[r²SCAN] Zr5Ga(110) slab [Cmmm], half a layer of Zr termination above Zr and Zr: work function = 3.47 eV
[r²SCAN] BeZnSi2As4 [I-4]: volume = 20.2 Å³/atom
[PBE0] InGaZnO4 [P2/m], Sn on the Ga site next to a H interstitial, alloy with ordered site occupancy: transition level above valence band (+2/0) = 3.23 eV
[r²SCAN] Li4Ga3Si3O12Br(211) slab [P-43n], O (out of LiO) termination above half a layer of Li and O, from the bulk band edges: ionization potential = 8.00 eV
[r²SCAN] LaYCu2O2Te2 [P4mm], neutral Cu-site vacancy, Cu-rich: formation energy = -0.18 eV
[HSE06] 4H-SiC, B on the Si site next to P on the C site (remark: B_Si–P_C(0) can rearrange into a lower defect): net spin moment (charge 0) = 0 μB
[r2SCAN with HSE06 band edges] Ag10Si4O13 [P-1], Ag-site vacancy, 2i, frac. coords. 0.21 0.17 0.56, atomic μ fixed by the host's decomposition phases (remark: further charges may be stable): formation energy with Fermi level at valence band top (charge 0) = 0.63 eV, formation energy with Fermi level at valence band top (charge -1) = 1.45 eV
[r2SCAN with HSE06 band edges] Bi2CuSbO6 [P21/c], O vacancy, site 4e at 0.33 0.72 0.44, in the growth that favours it most (remark: further charges may be stable): formation energy with Fermi level in mid gap = 1.52 eV
[r²SCAN] ScVO4(010) slab [Cmcm], half a layer of Sc termination above 2 O: surface energy = 0.80 J/m2
[r2SCAN with HSE06 band edges] Sn7GeO16 [Immm], H interstitial, defect formation energy minimized over growth conditions: formation energy with Fermi level at valence band top (charge +1) = -1.91 eV, formation energy with Fermi level at valence band top (charge 0) = 0.91 eV
[HSE06] InP, Ga on the P site: transition level above valence band (0/-1) = 0.77 eV, transition level below conduction band (0/-1) = 0.58 eV, transition level above valence band (-1/-2) = 1.07 eV, transition level below conduction band (-1/-2) = 0.28 eV
[r2SCAN+rVV10 with HSE06 band edges] RbNaS [P4/nmm], F on the S site, defect formation energy minimized over growth conditions: formation energy with Fermi level at valence band top (charge +1) = -1.61 eV, formation energy with Fermi level at valence band top (charge 0) = 1.11 eV, formation energy with Fermi level at valence band top (charge -1) = 4.77 eV
[r²SCAN] K2NiF4-type Ba2ZrO4: nearest neighbours (Zr–O) = 2.10 Å, nearest neighbours (Ba–O) = 2.63 Å
[r²SCAN] Li4PbO4(112) slab [Cmcm], Li termination above 2 O: filled surface states above valence top = 0.85 eV, tensile surface stress averaged over directions = 0.2 N/m
[r²SCAN] TiMnSi2 [Pbam], (100) surface, ending in Ti3Si2 over 2 Si: outer atoms move out from slab middle (Ti) = -0.18 Å, outer atoms move out from slab middle (Si) = 0.07 Å
[HSE06] Ba2SmNbO6(100) slab [Fm-3m], SmNbO4 termination above O, from the bulk band edges (remark: 4f levels left out): electron affinity = 1.39 eV
[r²SCAN] LaAg8Al4(110) slab [I4/mmm], half a layer of Al termination above 2 Ag: surface energy = 1.20 J/m2
[r²SCAN] EuMgH4 [Cmc21], neutral Eu-site vacancy, Eu-rich: formation energy = 2.73 eV
[r²SCAN] Cu2MnSn(111) slab [Fm-3m], half a layer of Sn termination above Cu: work function = 4.80 eV
[HSE06] C14H9LaN2O10 [P-1]: theoretical layer band gap = 3.81 eV
[HSE06] La3Au3Bi4 [I-43d], Mg on the La site: transition level above valence band (0/-1) = 0.01 eV, transition level below conduction band (0/-1) = 0.76 eV
[HSE06] Si, single vacancy next to a Li interstitial: binding energy (positive if they attract) (v_Si(0) + Li_i(+1) → v_Si–Li_i(+1)) = 0.50 eV
[r2SCAN+rVV10] PdTiTe4 [P2/m]: nearest neighbours (Pd–Te) = 2.70 Å, nearest neighbours (Ti–Te) = 2.72 Å
[r2SCAN+rVV10 with HSE06 band edges] Sr3SnAs4 [Pnma], Ge on the As site, 8d site (0.13, 0.53, 0.96), growth conditions most favorable to the defect: formation energy with Fermi level in mid gap = 0.88 eV